DFT results

Within PBE0-D3(BJ)//ωB97X-D3(BJ), gaseous MoOClI (name: chloroiodooxomolybdenum) (remark: the singlet is spin-contaminated, so the true gap is probably about twice this) is found to have a S–T gap E_singlet − E_triplet (without ZPVE) of 0.29 eV.
Within r2SCAN-D4//ωB97X-D3(BJ), gaseous Mo(MeCp)(NO) (name: (methylcyclopentadienyl)(nitrosyl)molybdenum) (remark: a ground state's spin is unsure) is found to have a S–T gap E_singlet − E_triplet (without ZPVE) of 0.08 eV and an electronic spin-state splitting E_quintet − E_triplet of 0.45 eV.
Within ωB97M-V//ωB97X-D3(BJ), gaseous Zr(OH)⁺ (triplet, cation of: hydroxozirconium) (remark: the singlet is spin-contaminated, so the true gap is probably about twice this) is found to have a S–T gap E_singlet − E_triplet (without ZPVE) of 0.18 eV.
Within B2GP-PLYP-D3(BJ)//ωB97X-D3(BJ), gaseous RhMeCl⁺ (triplet, cation of: chloro(methyl)rhodium) (remark: the singlet is spin-contaminated, so the true gap is probably about twice this) is found to have a S–T gap E_singlet − E_triplet (without ZPVE) of 0.22 eV.
Within r2SCAN-D4//ωB97X-D3(BJ), gaseous Ru(OH)3⁺ (triplet, cation of: trihydroxoruthenium) (remark: the singlet is spin-contaminated, so the true gap is probably about twice this) is found to have a S–T gap E_singlet − E_triplet (without ZPVE) of 0.25 eV.
Within ωB97M-V//ωB97X-D3(BJ), gaseous NiHBr (name: bromohydridonickel) (remark: the singlet is spin-contaminated, so the true gap may differ much) is found to have a S–T gap E_singlet − E_triplet (without ZPVE) of 0.50 eV.
Within ωB97M-V//ωB97X-D3(BJ), gaseous HfF(NH3)⁻ (triplet, anion of: amminefluorohafnium) (remark: the singlet is spin-contaminated, so the true gap is probably about twice this; a ground state's spin is unsure; more diffuse functions might bind the anion more) is found to have a S–T gap E_singlet − E_triplet (without ZPVE) of 0.02 eV.
Within PBE0-D3(BJ)//ωB97X-D3(BJ), gaseous Mo(CO)(NO)⁺ (triplet, cation of: carbonyl(nitrosyl)molybdenum) (remark: the singlet is spin-contaminated, so the true gap may differ much) is found to have a S–T gap E_singlet − E_triplet (without ZPVE) of 0.17 eV.
gaseous NiO(OH)⁻ (triplet, anion of: hydroxooxonickel) was studied in r2SCAN-D4//ωB97X-D3(BJ) (remark: the singlet is spin-contaminated, so the true gap is probably about twice this), where its S–T gap E_singlet − E_triplet (without ZPVE) equals 0.44 eV.
Within B2GP-PLYP-D3(BJ)//ωB97X-D3(BJ), gaseous TaCl(OH)⁺ (triplet, cation of: chloro(hydroxo)tantalum) (remark: the singlet is spin-contaminated, so the true gap is probably about twice this) is found to have a S–T gap E_singlet − E_triplet (without ZPVE) of 0.15 eV.
Within PBE0-D3(BJ)//ωB97X-D3(BJ), gaseous NiI(NH2) (name: amidoiodonickel) (remark: the singlet is spin-contaminated, so the true gap is probably about twice this) is found to have a S–T gap E_singlet − E_triplet (without ZPVE) of 0.48 eV.
gaseous Nb(NH2)3 (name: triamidoniobium) was studied in ωB97M-V//ωB97X-D3(BJ) (remark: the singlet is spin-contaminated, so the true gap may differ much), where its S–T gap E_singlet − E_triplet (without ZPVE) equals 0.17 eV.
Within B2GP-PLYP-D3(BJ)//ωB97X-D3(BJ), gaseous Nb(NEt2)2⁻ (triplet, anion of: bis(diethylamido)niobium) (remark: the singlet is spin-contaminated, so the true gap is probably about twice this; spin-contaminated) is found to have a S–T gap E_singlet − E_triplet (without ZPVE) of 0.01 eV.
Within PBE0-D3(BJ)//ωB97X-D3(BJ), gaseous HfBr⁻ (triplet, anion of: hafnium monobromide) (remark: the singlet is spin-contaminated, so the true gap is probably about twice this) is found to have a S–T gap E_singlet − E_triplet (without ZPVE) of 0.21 eV.
gaseous Ir(CNMe)⁺ (triplet, cation of: (methyl isocyanide)iridium) was studied in PBE0-D3(BJ)//ωB97X-D3(BJ) (remark: the singlet is spin-contaminated, so the true gap is probably about twice this), where its S–T gap E_singlet − E_triplet (without ZPVE) equals 0.23 eV.
Within PBE0-D3(BJ)//ωB97X-D3(BJ), gaseous Te(NH2)⁺ (triplet, cation of: amidotellurium) (remark: the singlet is spin-contaminated, so the true gap may differ much; a ground state's spin is unsure) is found to have a S–T gap E_singlet − E_triplet (without ZPVE) of 0.04 eV.
Within ωB97M-V//ωB97X-D3(BJ), gaseous WFCl4⁻ (triplet, anion of: tetrachlorofluorotungsten) (remark: the singlet is spin-contaminated, so the true gap is probably about twice this) is found to have a S–T gap E_singlet − E_triplet (without ZPVE) of 0.30 eV.
gaseous RuOCl3⁺ (triplet, cation of: trichlorooxoruthenium) was studied in ωB97M-V//ωB97X-D3(BJ) (remark: the singlet is spin-contaminated, so the true gap is probably about twice this), where its S–T gap E_singlet − E_triplet (without ZPVE) equals 0.21 eV.
gaseous NiI⁺ (triplet, cation of: nickel monoiodide) was studied in r2SCAN-D4//ωB97X-D3(BJ) (remark: the singlet is spin-contaminated, so the true gap is probably about twice this; a ground state's spin is unsure), where its S–T gap E_singlet − E_triplet (without ZPVE) equals 0.55 eV.
Within r2SCAN-D4//ωB97X-D3(BJ), gaseous NiCp2 (name: bis(cyclopentadienyl)nickel) (remark: the singlet is spin-contaminated, so the true gap is probably about twice this) is found to have a S–T gap E_singlet − E_triplet (without ZPVE) of 0.35 eV.
gaseous RhCp2⁻ (triplet, anion of: bis(cyclopentadienyl)rhodium) was studied in ωB97M-V//ωB97X-D3(BJ) (remark: the singlet is spin-contaminated, so the true gap is probably about twice this), where its S–T gap E_singlet − E_triplet (without ZPVE) equals 0.33 eV.
Within ωB97M-V//ωB97X-D3(BJ), gaseous P(SiH3) (name: (silyl)phosphorus) (remark: the singlet is spin-contaminated, so the true gap is probably about twice this) is found to have a S–T gap E_singlet − E_triplet (without ZPVE) of 0.40 eV.
gaseous ReF5 (name: rhenium pentafluoride) was studied in ωB97M-V//ωB97X-D3(BJ) (remark: the singlet is spin-contaminated, so the true gap is probably about twice this), where its S–T gap E_singlet − E_triplet (without ZPVE) equals 0.37 eV.
gaseous SiH3OO⁺ (triplet, cation of: silylperoxyl radical) was studied in ωB97M-V//ωB97X-D3(BJ) (remark: the singlet is spin-contaminated, so the true gap is probably about twice this; the ion is at best metastable), where its S–T gap E_singlet − E_triplet (without ZPVE) equals 0.49 eV.
Within r2SCAN-D4//ωB97X-D3(BJ), gaseous SOBr⁻ (triplet, anion of: bromooxosulfur) (remark: a ground state's spin is unsure) is found to have a S–T gap E_singlet − E_triplet (without ZPVE) of 0.21 eV.
Within ωB97M-V//ωB97X-D3(BJ), gaseous MoO(OEt)⁺ (triplet, cation of: ethoxooxomolybdenum) (remark: the singlet is spin-contaminated, so the true gap is probably about twice this) is found to have a S–T gap E_singlet − E_triplet (without ZPVE) of 0.32 eV.
Within ωB97M-V//ωB97X-D3(BJ), gaseous MoI5⁺ (triplet, rearranged, cation of: molybdenum pentaiodide) (remark: the singlet is spin-contaminated, so the true gap is probably about twice this; a ground state's spin is unsure) is found to have a S–T gap E_singlet − E_triplet (without ZPVE) of 0.04 eV.
gaseous MoOCl(NEtMe) (name: chloro(ethylmethylamido)oxomolybdenum) was studied in r2SCAN-D4//ωB97X-D3(BJ) (remark: the singlet is spin-contaminated, so the true gap may differ much; a ground state's spin is unsure), where its S–T gap E_singlet − E_triplet (without ZPVE) equals 0.07 eV.
Within ωB97M-V//ωB97X-D3(BJ), gaseous Se(OH)⁺ (triplet, cation of: hydroxoselenium) (remark: the singlet is spin-contaminated, so the true gap is probably about twice this) is found to have a S–T gap E_singlet − E_triplet (without ZPVE) of 0.29 eV.
Within B2GP-PLYP-D3(BJ)//ωB97X-D3(BJ), gaseous RhI4⁺ (triplet, rearranged, cation of: rhodium tetraiodide) (remark: the singlet is spin-contaminated, so the true gap is probably about twice this; a ground state's spin is unsure) is found to have a S–T gap E_singlet − E_triplet (without ZPVE) of 0.00 eV.
gaseous FeCp(CO)2⁺ (triplet, cation of: dicarbonyl(cyclopentadienyl)iron) was studied in r2SCAN-D4//ωB97X-D3(BJ) (remark: the singlet is spin-contaminated, so the true gap may differ much), where its S–T gap E_singlet − E_triplet (without ZPVE) equals 0.11 eV.
Within r2SCAN-D4//ωB97X-D3(BJ), gaseous Ga(NH3)⁻ (triplet, in loosely held pieces, anion of: amminegallium) (remark: the singlet is spin-contaminated, so the true gap is probably about twice this) is found to have a S–T gap E_singlet − E_triplet (without ZPVE) of 0.11 eV.